## RbLi2As [#166]
sX-LDA results
theoretical E$_g$: 0.66 eV